We ran LDA on KTiS₂ (R3m, no. 160) and found that its average DOS within approximately ±0.4 eV of the Fermi level is 0.645 states/eV per atom. When the point defect I_{Br} (site 1 of 2) in Na₂PbMnBr₆ (R3, no. 146) (1 in 18) is calculated with PBEsol, the total spin moment ms of the cell is 15 Bohr magnetons and the largest single-site spin moment (m_max) is 4.449 Bohr magnetons. When a neutral O interstitial in Co8Pt (I4/mmm) (27-atom cell, Co-rich) is calculated with HSE06 (remark: doubtful: it includes the strain energy of another functional's geometry), the formation energy E_f is -1.30 eV. We ran PBEsol on the point defect Bi_{Pb} (site 4 of 7) in Pb₇S₃SeTe₃ (Cm, no. 8) (1 in 21) and found that its substitutional energy is 0.90 eV. We ran AM05 on the point defect Te_{S} (site 4 of 4) in MgPb₆S₇ (P1̄, no. 2) (1 in 14) and found that its calculated maximum bandgap in the neighbourhood of the Fermi energy is 0.780 eV and its calculated electronic gap between occupied and empty levels is 0.780 eV. When the neutral point defect La_{Y} in LaY₂Cu₂Al₇ (C2/m, no. 12) (36-atom cell, from the pure elements) is calculated with r²SCAN, the formation energy E_f is 0.43 eV. When the (0001) surface of IrCo₂Al₄ (R3̄m, no. 166) (12.9 Å film) is calculated with r2SCAN+rVV10, the E_surf is 2.12 J m-2. We ran r2SCAN+rVV10 on a neutral Y vacancy (site 2 of 2) in Y6As5S (C2/m) (36-atom cell) and found that its average DOS within approximately ±0.4 eV of the Fermi level is 0.132 states/eV per atom.